First-principles data

Formula	Symmetry	Functional	Remark	Formation energy [eV per atom]
tetragonal BiHf2	I4/mmm	HSE06	-	-0.16
AgSi	Immm	r2SCAN	-	0.30
tetragonal O4PtSn	I4_1md	r2SCAN	-	-1.23
In4NP2As	Amm2	vdW-DF-cx	doubtful: it includes the strain energy of another functional's geometry	0.00